Simulation summary

Calculations on Ba2Cu2Te(01-15) in #166 with DFT (r2SCAN) yield a WF of 2.66 eV.
Calculations on the point defect H_i in calcite-type FeBO3 with r2SCAN+U yield a binding energy of a single interstitial H atom of -0.31 eV, a volume change on inserting one H atom of 7.0 Å³ and a Δμ_tot of the cell upon incorporation of a single H atom of 1 μB.
With r2SCAN+rVV10, we obtain for RbCu2TaTe4(010) in #40 an IP of 4.12 eV.
Calculations on PaO(CO3)(OH) in #4 with hybrid DFT (HSE06) yield a theoretical smallest direct band-gap energy Eg,dir of 3.93 eV.
With DFT (r2SCAN), we obtain for Mg2Mo3O8(11-20) in #186 an adsorption energy of the undissociated H2 molecule with the r²SCAN meta-GGA of -0.16 eV.
Calculations on Ga5SbAs4(001) in #4 with r2SCAN+rVV10 yield a surface energy σ of 0.72 J/m2.
Calculations on AlTe(20-1) in #12 with r2SCAN+rVV10 yield an IP of 5.21 eV.
Calculations on Zr19Te20 in #160 with DFT (r2SCAN) yield a magnetization M of 0.00 μB/atom.